r²SCAN+rVV10 gives monoclinic CaB12Cl12 (space group C2/c, no. 15) a Bader volume averaged over Ca sites of 14.7 Å3, a Bader volume averaged over B sites of 5.7 Å3 and a Bader volume averaged over Cl sites of 30.7 Å3. DFT (r2SCAN) predicts that hexagonal Sc5HfAl3 (space group P6_3/mcm, no. 193) has a Bader volume averaged over Sc sites of 13.6 Å3, a Bader volume averaged over Hf sites of 22.0 Å3 and a Bader volume averaged over Al sites of 32.7 Å3. DFT (r2SCAN) gives tetragonal RbKGa3 (space group I4/mmm, no. 139) a Bader volume averaged over Rb sites of 28.8 Å3, a Bader volume averaged over K sites of 24.1 Å3 and a Bader volume averaged over Ga sites of 29.8 Å3. DFT (r2SCAN) gives hexagonal Ti6CoGa2 (space group P-62m, no. 189) a Bader volume averaged over Ti sites of 12.7 Å3, a Bader volume averaged over Co sites of 20.6 Å3 and a Bader volume averaged over Ga sites of 23.0 Å3. DFT (r2SCAN) gives Ac2NHTe (space group I-4m2) a Bader volume averaged over Ac sites of 25.2 Å3, a Bader volume averaged over N sites of 18.4 Å3, a Bader volume averaged over H sites of 9.4 Å3 and a Bader volume averaged over Te sites of 44.2 Å3. r²SCAN+U predicts that monoclinic Fe6O5F7 (space group C2, no. 5) has a Bader volume averaged over Fe sites of 8.1 Å3, a Bader volume averaged over O sites of 13.4 Å3 and a Bader volume averaged over F sites of 12.3 Å3. DFT (r2SCAN) gives TiV4 (space group P42/mnm) a Bader volume averaged over Ti sites of 12.4 Å3 and a Bader volume averaged over V sites of 14.7 Å3. DFT (r2SCAN) gives monoclinic FeCo (space group C2/m, no. 12) a Bader volume averaged over Fe sites of 11.1 Å3 and a Bader volume averaged over Co sites of 11.7 Å3. r²SCAN+rVV10 gives Fr4ZnBi2 (space group C2221) a Bader volume averaged over Fr sites of 49.5 Å3, a Bader volume averaged over Zn sites of 32.3 Å3 and a Bader volume averaged over Bi sites of 62.7 Å3. DFT (r2SCAN) gives rhombohedral CeHf3N4 (space group R-3m, no. 166) a Bader volume averaged over Ce sites of 17.8 Å3, a Bader volume averaged over Hf sites of 11.0 Å3 and a Bader volume averaged over N sites of 12.4 Å3. DFT (r2SCAN) gives hexagonal Ti2Sn (space group P6_3/mmc, no. 194) a Bader volume averaged over Ti sites of 13.5 Å3 and a Bader volume averaged over Sn sites of 27.5 Å3. r²SCAN+rVV10 gives tetragonal BaSr2GaO (space group P4/mmm, no. 123) a Bader volume averaged over Ba sites of 29.1 Å3, a Bader volume averaged over Sr sites of 21.7 Å3, a Bader volume averaged over Ga sites of 52.1 Å3 and a Bader volume averaged over O sites of 16.4 Å3. DFT (r2SCAN) predicts that orthorhombic Sc2FeRh5 (space group Pbam, no. 55) has a Bader volume averaged over Sc sites of 9.3 Å3, a Bader volume averaged over Fe sites of 11.2 Å3 and a Bader volume averaged over Rh sites of 17.7 Å3. DFT (r2SCAN) predicts that tetragonal FeAl5 (space group I4/mcm, no. 140) has a Bader volume averaged over Fe sites of 30.2 Å3 and a Bader volume averaged over Al sites of 12.8 Å3. DFT (r2SCAN) gives FePt4ZnGa2 (space group P4/mmm) a Bader volume averaged over Fe sites of 9.8 Å3, a Bader volume averaged over Pt sites of 18.6 Å3, a Bader volume averaged over Zn sites of 10.1 Å3 and a Bader volume averaged over Ga sites of 10.7 Å3. DFT (r2SCAN) gives ZnGaAl (space group I4mm) a Bader volume averaged over Zn sites of 15.9 Å3, a Bader volume averaged over Ga sites of 17.9 Å3 and a Bader volume averaged over Al sites of 13.7 Å3. DFT (r2SCAN) predicts that tetragonal Sc5Mg4Ag (space group P4/mmm, no. 123) has a Bader volume averaged over Sc sites of 17.0 Å3, a Bader volume averaged over Mg sites of 26.8 Å3 and a Bader volume averaged over Ag sites of 33.3 Å3. r²SCAN+U gives monoclinic MnPtSbO6 (space group C2/c, no. 15) a Bader volume averaged over Mn sites of 8.5 Å3, a Bader volume averaged over Pt sites of 12.2 Å3, a Bader volume averaged over Sb sites of 9.0 Å3 and a Bader volume averaged over O sites of 11.7 Å3. DFT (r2SCAN) predicts that rhombohedral Mg2Ir3Ga2 (space group R-3m, no. 166) has a Bader volume averaged over Mg sites of 5.9 Å3, a Bader volume averaged over Ir sites of 24.2 Å3 and a Bader volume averaged over Ga sites of 13.1 Å3. r²SCAN+rVV10 predicts that orthorhombic Cs2ZnI4 (space group Pnma, no. 62) has a Bader volume averaged over Cs sites of 41.6 Å3, a Bader volume averaged over Zn sites of 15.2 Å3 and a Bader volume averaged over I sites of 54.2 Å3. DFT (r2SCAN) predicts that monoclinic Sc2Ti4Zn3N3 (space group C2/c, no. 15) has a Bader volume averaged over Sc sites of 11.2 Å3, a Bader volume averaged over Ti sites of 10.2 Å3, a Bader volume averaged over Zn sites of 21.2 Å3 and a Bader volume averaged over N sites of 12.1 Å3. DFT (r2SCAN) gives hexagonal La2Mg12Ag7 (space group P-6, no. 174) a Bader volume averaged over La sites of 26.0 Å3, a Bader volume averaged over Mg sites of 8.6 Å3 and a Bader volume averaged over Ag sites of 44.2 Å3. DFT (r2SCAN) predicts that monoclinic GeO2 (space group C2, no. 5) has a Bader volume averaged over Ge sites of 7.9 Å3 and a Bader volume averaged over O sites of 18.7 Å3. DFT (r2SCAN) predicts that CrB-type PrGa has a Bader volume averaged over Pr sites of 25.1 Å3 and a Bader volume averaged over Ga sites of 28.9 Å3.